Computed values

LC-ωPBE-D3(BJ)/SMD//B3LYP-D4 run on the aqueous cleavage of the Y-O bond of Y(OH)2(H2O)-OSi(OH)3 (a cluster model of a silicate of Y) by HF with H3O⁺, 3 further explicit waters, etchant at 1 mol/L, its parts already together, a path on which the metal first binds the new group (remark: this method missed its lab check; includes the metal's uptake of water; the metal may hold too few waters; forms with a further bridge, which can be much lower, were left out) finished: ΔG_RC relative to isolated reactants (T = 25 °C) = -158.2 kJ mol⁻¹, Gibbs free energy change from the separated reactants to the bond-intact intermediate bearing a new non-water ligand on the metal center at 25 °C = -169.7 kJ mol⁻¹, ΔG(isolated reactants → transition state 2) for cleavage of the Y–O bond at 25 °C = -127.5 kJ mol⁻¹, ΔG(separated reactants → product complex) at 25 °C = -145.1 kJ mol⁻¹
ωB97M-V/SMD//B3LYP-D4 run on the aqueous oxidation of the Si-B bond of SiH2(OH)-BH3⁻ (a cluster model of boron-doped silicon) by H2O2 with HF, 3 further explicit waters, etchant at 1 mol/L, its parts already together, one-step oxidation (remark: this method missed its lab check) finished: ΔG_RC relative to isolated reactants (T = 25 °C) = 14.3 kJ mol⁻¹, ΔG(separated reactants → product complex) at 25 °C = -474.6 kJ mol⁻¹
ωB97M-V/SMD//B3LYP-D4 run on cleavage of Si(C(CH₃)₃)(OH)₂-OSiH₃ at its Si-O bond by HF accompanied by H₃O⁺ in water, as a cluster model for a low-k film or a silane monolayer, 1 M pre-complexed etchant, +3 explicit H2O, associative route (remark: this method missed its lab check) finished: ΔG_RC relative to isolated reactants (T = 25 °C) = 20.8 kJ mol⁻¹, Gibbs activation energy ΔG‡ of TS1 measured from the separate reactants (3 H transfers with formation of the Si-F bond, 25 °C) = 75.6 kJ mol⁻¹, ΔG of the first intermediate (adduct) vs. separated reactants at 25 °C = 34.4 kJ mol⁻¹, ΔG‡(TS2, H transfer) measured from the separated reactants at 25 °C = 66.1 kJ mol⁻¹, G(INT2, adduct) − G(separated reactants) at 25 °C = 56.1 kJ mol⁻¹, relative Gibbs energy of intermediate 3 (adduct, 25 °C, separated reactants = 0) = 50.2 kJ mol⁻¹
PBE0-D3(BJ)/SMD//B3LYP-D4 run on the aqueous cleavage of the Sn-O bond of Sn(OH)3-OSn(OH)3 (a cluster model of SnO2) by H3PO4, 3 further explicit waters, etchant at 1 mol/L, a path on which the metal first binds the new group (remark: this method missed its lab check; includes the metal's uptake of water; the metal may hold too few waters; forms with a further bridge, which can be much lower, were left out) finished: ΔG_RC relative to isolated reactants (T = 25 °C) = -72.3 kJ mol⁻¹, Gibbs free energy change from the separated reactants to the bond-intact intermediate bearing a new non-water ligand on the metal center at 25 °C = -101.2 kJ mol⁻¹, ΔG(isolated reactants → transition state 2) for cleavage of the Sn–O bond at 25 °C = -59.8 kJ mol⁻¹, ΔG(separated reactants → product complex) at 25 °C = -85.5 kJ mol⁻¹
r2SCAN-D4/SMD//B3LYP-D4 run on Si-C bond scission of SiF₃-C₂H₅ by water in aqueous solution (cluster model of an as-made or plasma-exposed low-k film), extra explicit H2O: 3, medium: pure water, mechanism: associative (remark: this method missed its lab check) finished: ΔG_RC relative to isolated reactants (T = 25 °C) = 21.5 kJ mol⁻¹, G_rel of the intermediate (adduct, 25 °C, separated reactants as reference) = 32.1 kJ mol⁻¹, second transition-state free energy at 25 °C for silicon–carbon bond cleavage with 2 hydrogen transfers, referenced to infinitely separated reactants = 128.9 kJ mol⁻¹, ΔG(separated reactants → product complex) at 25 °C = -74.5 kJ mol⁻¹
LC-ωPBE-D3(BJ)/SMD//B3LYP-D4 run on water attack on cluster-modeled InAs (In(OH)₂(H₂O)-AsH₂) with In-As bond rupture in aqueous solution, hydrolytic cleavage in neat water with 3 additional explicit waters (remark: this method missed its lab check; includes the metal's uptake of water; the metal may hold too few waters) finished: ΔG_RC relative to isolated reactants (T = 25 °C) = -6.3 kJ mol⁻¹, ΔG(isolated reactants → transition state 2) for cleavage of the In–As bond at 25 °C = 40.4 kJ mol⁻¹, ΔG(separated reactants → product complex) at 25 °C = 32.3 kJ mol⁻¹
ωB97M-V/C-PCM//B3LYP-D4 run on breaking by water, helped by NH₃, of the Si-Si bond of an edge SiH₂-Si on a ten-atom silicon cage capped with H (a (100)-face cluster model of silicon), in aqueous solution, 3 extra explicit H2O, [etchant] = 1 M, direct route, no adduct (remark: this method missed its lab check) finished: ΔG_RC relative to isolated reactants (T = 25 °C) = 38.2 kJ mol⁻¹, free energy of the first transition state (Si–O bond formation, Si–Si bond breaking and hydrogen transfer) with respect to the isolated reactants at 25 °C = 79.6 kJ mol⁻¹, Gibbs energy with respect to the infinitely separated reactants of the intermediate with the bond cleaved and a new group attached to the centre at 25 °C = 61.3 kJ mol⁻¹, ΔG‡(TS2, H transfer) measured from the separated reactants at 25 °C = 75.4 kJ mol⁻¹, ΔG(separated reactants → product complex) at 25 °C = -15.1 kJ mol⁻¹
PBE0-D3(BJ)/SMD//B3LYP-D4 run on aqueous Ge-O scission with HCl as the etching species (Ge(SiH₃)₃-OH cluster for SiGe), 1 M pre-complexed etchant, +3 explicit H2O, associative route (remark: this method missed its lab check) finished: ΔG_RC relative to isolated reactants (T = 25 °C) = 6.9 kJ mol⁻¹, free energy of the Ge–Cl bond-forming transition state TS1 relative to the isolated reactants at 25 °C = 29.1 kJ mol⁻¹, G_rel of the intermediate (adduct, 25 °C, separated reactants as reference) = -10.6 kJ mol⁻¹, ΔG(separated reactants → product complex) at 25 °C = -15.2 kJ mol⁻¹
ωB97M-V/C-PCM//B3LYP-D4 run on the aqueous cleavage of the Si-O bond of Si(OH)3-OH by F⁻, 2 further explicit waters, etchant at 1 mol/L, associative path (remark: this method missed its lab check) finished: ΔG_RC relative to isolated reactants (T = 25 °C) = -7.9 kJ mol⁻¹, free energy of the Si–F bond-forming transition state TS1 relative to the isolated reactants at 25 °C = 21.6 kJ mol⁻¹, G_rel of the intermediate (adduct, 25 °C, separated reactants as reference) = 9.8 kJ mol⁻¹, G(TS2) − G(separated reactants) for Si–O bond breaking with H transfer at 25 °C = 54.6 kJ mol⁻¹, ΔG(separated reactants → product complex) at 25 °C = 10.1 kJ mol⁻¹
PBE0-D3(BJ)/SMD//B3LYP-D4 run on hydrolysis of the Si-Si bond in Si(OH)₃-Si(SiH₃)₃ (a cluster model of silicon) in aqueous solution, extra explicit H2O: 3, medium: pure water, mechanism: associative (remark: this method missed its lab check) finished: ΔG_RC relative to isolated reactants (T = 25 °C) = 2.9 kJ mol⁻¹, ΔG of the first intermediate (adduct) vs. separated reactants at 25 °C = 59.5 kJ mol⁻¹, G(TS2) − G(separated reactants) for Si–Si cleavage with H transfer at 25 °C = 65.4 kJ mol⁻¹, Gibbs free energy of the second intermediate (bond cleaved, new group on the central atom) relative to the separated reactants at 25 °C = 34.5 kJ mol⁻¹, free energy of the third transition state (2 hydrogen transfers) relative to the isolated reactants at 25 °C = 38.7 kJ mol⁻¹, ΔG(separated reactants → product complex) at 25 °C = -62.8 kJ mol⁻¹
r2SCAN-D4/SMD//B3LYP-D4 run on aqueous Ga-As scission with H₃PO₄ as the etching species (Ga(OH)₂(H₂O)-AsH₂ cluster for GaAs), 6 additional explicit waters, etchant concentration 1 mol/L, via initial coordination of the entering group to the metal (remark: this method missed its lab check; includes the metal's uptake of water; the metal may hold too few waters) finished: ΔG_RC relative to isolated reactants (T = 25 °C) = -28.5 kJ mol⁻¹, free energy of the Ga–O bond-forming transition state TS1 relative to the isolated reactants at 25 °C = 1.0 kJ mol⁻¹, ΔG for forming the first intermediate, with the bond unbroken and a new non-water ligand on the metal, from the separate reactants at 25 °C = -43.6 kJ mol⁻¹, ΔG‡(TS2, H transfer) measured from the separated reactants at 25 °C = 23.4 kJ mol⁻¹, relative Gibbs energy ΔG of INT2 (bond uncleaved, incoming non-water group bound to the metal, 25 °C, separated reactants as zero) = -11.7 kJ mol⁻¹, ΔG(separated reactants → product complex) at 25 °C = -29.6 kJ mol⁻¹
PBE0-D3(BJ)/SMD//B3LYP-D4 run on aqueous Ge-Si scission with HF as the etching species (Ge(SiH₃)(OH)F-SiH₃ cluster for SiGe), associative pathway, 3 additional explicit waters, etchant concentration 1 mol/L (remark: this method missed its lab check) finished: ΔG_RC relative to isolated reactants (T = 25 °C) = 16.6 kJ mol⁻¹, ΔG of the first intermediate (adduct) vs. separated reactants at 25 °C = 28.5 kJ mol⁻¹, ΔG(isolated reactants → transition state 2) for cleavage of the Ge–Si bond at 25 °C = 155.3 kJ mol⁻¹, Gibbs free energy of the second intermediate (bond cleaved, new group on the central atom) relative to the separated reactants at 25 °C = 144.2 kJ mol⁻¹, free energy of the third transition state (2 hydrogen transfers) relative to the isolated reactants at 25 °C = 148.3 kJ mol⁻¹, ΔG(separated reactants → product complex) at 25 °C = 0.3 kJ mol⁻¹
LC-ωPBE-D3(BJ)/SMD//B3LYP-D4 run on oxidation of the Si-Ge bond in the SiGe cluster model SiF₃-Ge(SiH₃)₃ by aqueous peracetic acid, reactants plus 3 explicit H2O, etchant conc. 1 M, multistep oxidative route (remark: this method missed its lab check) finished: ΔG_RC relative to isolated reactants (T = 25 °C) = 26.9 kJ mol⁻¹, Gibbs free energy of the first transition state (Si-O bond formation and H transfer) relative to the separated reactants at 25 °C = 29.8 kJ mol⁻¹, ΔG of the first intermediate (adduct) vs. separated reactants at 25 °C = 23.3 kJ mol⁻¹, G(TS2) − ΣG(isolated reactants) for the Si–O bond-forming step at 25 °C = 42.5 kJ mol⁻¹, G(INT2, adduct) − G(separated reactants) at 25 °C = 20.4 kJ mol⁻¹, Gibbs energy of the third transition state relative to the separated reactants (Ge-O forms, Si-Ge breaks and O-O breaks, 25 °C) = 51.9 kJ/mol
ωB97M-V/SMD//B3LYP-D4 run on Si–Si bond oxidation in Si(OH)₃-SiH₂SiH₃ (Si cluster model) by aqueous HO₂⁻, reactants plus 3 explicit H2O, etchant conc. 1 M, multistep oxidative route (remark: this method missed its lab check) finished: ΔG_RC relative to isolated reactants (T = 25 °C) = -18.1 kJ mol⁻¹, free energy of the Si–O bond-forming transition state TS1 relative to the isolated reactants at 25 °C = 10.8 kJ mol⁻¹, G_rel of the intermediate (adduct, 25 °C, separated reactants as reference) = -3.0 kJ mol⁻¹, free energy of the second transition state (Si–O bond forming, Si–Si and O–O bonds breaking, hydrogen transfer) with respect to the isolated reactants at 25 °C = 21.1 kJ mol⁻¹, ΔG(separated reactants → product complex) at 25 °C = -547.6 kJ mol⁻¹
r2SCAN-D4/SMD//B3LYP-D4 run on aqueous cleavage of the Si-As bond of SiH2(OH)-AsH2 (a cluster model of arsenic-doped silicon) by F⁻ with NH4⁺, 1 M pre-complexed etchant, +3 explicit H2O, associative route (remark: this method missed its lab check) finished: ΔG_RC relative to isolated reactants (T = 25 °C) = 14.8 kJ mol⁻¹, free energy of the Si–F bond-forming transition state TS1 relative to the isolated reactants at 25 °C = 38.5 kJ mol⁻¹, ΔG of the first intermediate (adduct) vs. separated reactants at 25 °C = 29.2 kJ mol⁻¹, ΔG(isolated reactants → transition state 2) for cleavage of the Si–As bond at 25 °C = 34.9 kJ mol⁻¹, Gibbs free energy of the second intermediate (bond cleaved, new group on the central atom) relative to the separated reactants at 25 °C = 19.7 kJ mol⁻¹, ΔG(separated reactants → H-transfer TS3) at 25 °C = 14.8 kJ mol⁻¹
ωB97M-V/SMD//B3LYP-D4 run on aqueous Si-Si bond oxidation reaction SiH(SiH₃)₂-SiH₃ + H₂O₂ (cluster model of silicon), 1 extra explicit H2O, etchant concentration 1 mol/L, multi-step oxidative route (remark: this method missed its lab check) finished: ΔG_RC relative to isolated reactants (T = 25 °C) = 28.0 kJ mol⁻¹, free energy of the Si–O bond-forming transition state TS1 relative to the isolated reactants at 25 °C = 138.9 kJ mol⁻¹, Gibbs free energy of the intermediate (bond intact) relative to the separated reactants at 25 °C = 133.5 kJ mol⁻¹, free energy of the second transition state (formation of the Si-O bond with cleavage of the Si-Si and O-O bonds) with respect to the isolated reactants at 25 °C = 134.2 kJ mol⁻¹, ΔG(separated reactants → product complex) at 25 °C = -456.2 kJ mol⁻¹